Task: estimate the DFT (PBE) result for BaAu<sub>4</sub>Sb<sub>2</sub> (R-3m, no. 166).
Answer: formation energy per atom -0.36 eV per atom

Q: What does SevenNet-0 (machine-learned potential) give for ordered Hf<sub>0.5</sub>Zr<sub>0.5</sub>Se<sub>2</sub> (P-4m2, no. 115)?
A: The formation energy per atom is -1.16 eV per atom.

Task: estimate the PBE+D3(BJ) result for ordered Mg<sub>0.5</sub>Hg<sub>0.5</sub>S<sub>5</sub> (C2/m, no. 12).
Answer: formation energy per atom -0.12 eV per atom

Task: estimate the DFT (PBEsol) result for Cu<sub>2</sub>NiAl (Fm-3m, no. 225).
Answer: formation energy per atom -0.23 eV per atom

Q: What does DFT (PBE) give for Mg<sub>2</sub>TiGeO<sub>6</sub> (R3, no. 146)?
A: The formation energy per atom is -2.51 eV per atom.

Task: estimate the DFT (PBEsol) result for NbW<sub>2</sub>GeSi<sub>5</sub> (Cm, no. 8).
Answer: formation energy per atom -0.44 eV per atom

Q: What does r2SCAN meta-GGA give for Co<sub>3</sub>Pd (Imm2, no. 44) (remark: doubtful: it includes the strain energy of another functional's geometry)?
A: The formation energy per atom is 0.07 eV per atom.

Task: estimate the DFT (PBE) result for melilite-type Ca<sub>2</sub>CoSi<sub>2</sub>O<sub>7</sub> (ferromagnetically ordered).
Answer: formation energy per atom -2.59 eV per atom